Simulation summary

Formula	Symmetry	Case	Method	Remark	Result
β-Si3N4	-	complex of germanium replacing silicon and hydrogen in an interstitial position (Ge(Si)–H(i)), charge 0, spin 1/2, about Cs symmetry, nucleus: Si with 4 N at 1.71 to 1.74 Å, 2.91 Å from the atom with the most spin, mean of 2 alike	r2SCAN on HSE06 geometries	this charge is never the stable one	∫(ρ↑ − ρ↓) dV over the atom's Voronoi cell 0.001 electrons
hexagonal GaN	-	strontium replacing gallium (Sr(Ga))	DD-RSH-CAM	this method missed its lab check on levels	PL band width W(300 K) for electron capture by the 0 state 0.52 eV
In-Ga-Zn oxide (amorphous, 1:4:1 metal atomic ratio)	-	Ga atom (bonded to 4 O; to 5 O without the defect; 2.37 Å from the defect) at an O vacancy holding two H (charge +2; as one H on metal and a hydroxyl; the missing O was bonded to 3 Ga; nearest metals Ga at 1.8 Å, Ga at 2.4 Å, Ga at 2.8 Å, Ga at 2.9 Å and Ga at 3.1 Å)	r2SCAN	not checked against measurements; a learned potential made the glass; without the cell's charged background, about 0.2 eV higher per unit of positive charge; with the core hole its sign may differ	initial-state chemical shift of the Ga 1s binding energy from its mean in the defect-free film 0.37 eV; initial-state chemical shift of the Ga 1s XPS binding energy from the same atom's defect-free value 0.33 eV
gas-phase reaction InF2(OH) → InF(OH) + F	-	-	a collision-limit estimate on PBE0-D3(BJ)	not checked against measurements	upper-bound log10 k(p→∞) at 200 °C, with k in s⁻¹ -29.3; upper-bound log10 k(p→∞) at 300 °C, with k in s⁻¹ -21.2; upper-bound log10 k(p→∞) at 400 °C, with k in s⁻¹ -15.6
a-In-Ga-O (cation ratio In:Ga = 1:1)	-	In atom (bonded to 6 O; 2.75 Å from the defect) at an O vacancy holding one H (charge +1; as H on metal; the missing O was bonded to 3 In and 1 Ga; nearest metals Ga at 1.9 Å, In at 2.2 Å, In at 2.5 Å, In at 2.8 Å and In at 3.2 Å)	r2SCAN	such values missed their lab check, which had only other elements; a learned potential made the glass	quadrupole coupling constant C_Q of ¹¹⁵In -187 MHz; asymmetry parameter η of the electric field gradient tensor 0.51
clean Ge(100)-p(2×2) with buckled dimers vs. amorphous SiO2 with 4.1 OH/nm²	-	initial uptake of SiCl4 with no inhibitor, under 10 Pa of precursor	transition-state theory on HSE06-D3(BJ)//r2SCAN+rVV10 (no better than guessing on published processes)	r2SCAN+rVV10 missed its lab check on sticking probabilities; first steps on ideal surfaces, not a film's selectivity; one patch of a glass that a learned potential made; the limits are for a further step that takes 1 s or no time; the reference surface relaxed to a lower form; the slab has a lower form; this approach missed its lab check on selectivity; uptake on bare Ge may be too low	log10 relative uptake rate (bare Ge vs. SiO2, 500 °C, lower limit) 4.5; log10 relative uptake rate (bare Ge vs. SiO2, 600 °C, lower limit) 2.8; upper bound on log10 of the ratio of the uptake rate on bare Ge to that on SiO2 at 500 °C 5.7; upper bound on log10 of the ratio of the uptake rate on bare Ge to that on SiO2 at 600 °C 5.3
O vacancy near the interface of SiO2 on a Si0.75Ge0.25(001) layer strained to the Si lattice	-	within a-SiO2, 4.5 Å beyond interface 2, first shell of 2 Si	HSE06	one site in one model; shallow levels aren't counted	defect charge q stable over the whole Si0.75Ge0.25 bandgap 0.00 e
ZnInGaO4	R3m	phosphorus replacing zinc (P(Zn)), ordered cell, defect charge +3	HSE06	its small supercell probably lowers the symmetry	radial distance R of the 3 nearest O atoms from P 1.55 Å; P–O bond-stretching force constant (3 nearest O neighbours) 28.4 eV/Å²; P–O distance (4th nearest O atom) 1.58 Å; k_stretch(P–O) for the 4th nearest O 21.6 eV/Å²; P–O distance (5th nearest O atom) 2.77 Å; k_stretch(P–O) for the 5th nearest O -1.8 eV/Å²
C-terminated (000-1) surface of 4H-SiC with one hydrogen atom adsorbed on each terminal C	-	-	PBEsol ΔSCF on r2SCAN+rVV10 geometries	-	interior Si 2p3/2 XPS peak position (ca. 4 Å deep) on a vacuum-referenced binding-energy scale calibrated with one measured line 103.44 eV; interior C 1s XPS peak position (ca. 4 Å deep) on a vacuum-referenced binding-energy scale calibrated with one measured line 286.14 eV
atomic boron on Cu(111)	-	most favorable site, 2.0 B atoms nm⁻²	rev-vdW-DF2	-	max. host atom displacement 0.08 Å; elastic strain energy stored in the host lattice 0.07 eV
ordered Hf0.5Zr0.5O2	Pc	titanium replacing hafnium (Ti(Hf)), polar orthorhombic phase, Hf and Zr in alternate (001) planes, charge +2, spin 1, about C1 symmetry, nucleus: O with 2 Zr at 2.19 to 2.31 Å, 1 Ti at 2.21 Å and 1 O at 2.49 Å, with the most spin	HSE06	a lower, rearranged state exists	isotropic hyperfine parameter a for ¹⁷O -23.8 MHz; electron–nuclear dipolar coupling constant T for ¹⁷O (A∥ = A_iso + 2T) -63.2 MHz; e²qQ/h for ¹⁷O -14.1 MHz; η_Q 0.13; ∫(ρ↑ − ρ↓) dV over the atom's Voronoi cell 0.853 electrons; l = 0 projected spin population in the atom's PAW sphere 0.012 electrons
magnesium- and hafnium-codoped wurtzite AlN, with 16.7% and 16.7% of cation sites occupied, respectively	-	0 GPa, Al32Mg8Hf8N48 quasirandom supercell, single configuration	r2SCAN+rVV10	-	V per cation 22.82 Å3; axial ratio c/a 1.555; u_avg (wurtzite internal parameter) 0.3898
gaseous Rh(C2H5)Cl2	-	-	r2SCAN-D4//ωB97X-D3(BJ)	a ground state's spin is unsure	spin-splitting energy E(S = 1) − E(S = 0) -4.9 kJ mol⁻¹
clean Ru(0001) vs. amorphous SiO2 with 4.1 OH/nm²	-	initial uptake of bis(cyclopentadienyl)ruthenium after the inhibitor trimethoxy(propyl)silane (100 Pa; a full layer wherever it stays), under 10 Pa of precursor	transition-state theory on rev-vdW-DF2//r2SCAN+rVV10 (no better than guessing on published processes)	this method missed its lab check on sticking probabilities; first steps on ideal surfaces, not a film's selectivity; one patch of a glass that a learned potential made; the slab has a lower form; this approach missed its lab check on selectivity; uptake on Ru(0001) may be too high	log10 of the uptake rate ratio of Ru(0001) to SiO2 at 150 °C 8.4; log10 of the uptake rate ratio of Ru(0001) to SiO2 at 250 °C 5.9; log10 of the uptake rate ratio of Ru(0001) to SiO2 at 350 °C 4.2
H-covered Si(001)-2×1 with rebonded SB steps	-	reaction H* + H* → H2(g) (recombinative desorption) at two neighbouring rebonded atoms at a step's foot (Ge-H and Ge-H), 4.73 nm² simulation cell	rev-vdW-DF2//r2SCAN+rVV10	r2SCAN+rVV10 missed its lab check on barriers; its electronic state is in doubt	reverse activation energy from the adsorbed products -0.05 eV
In-Ga-Zn oxide (amorphous, 2:2:1 metal atomic ratio)	-	In atom (bonded to 5 O; 3.71 Å from the defect) at interstitial H (charge -1; as H on metal; nearest metals In at 1.8 Å, Ga at 2.7 Å, In at 2.9 Å, Ga at 3.3 Å and Ga at 3.7 Å)	r2SCAN	not checked against measurements; a learned potential made the glass; usually not the lowest form at this charge; includes a lasting rearrangement of the glass; without the cell's charged background, about 0.2 eV higher per unit of positive charge; with the core hole its sign may differ	initial-state chemical shift of the In 1s binding energy from its mean in the defect-free film 0.32 eV; initial-state chemical shift of the In 1s XPS binding energy from the same atom's defect-free value 0.05 eV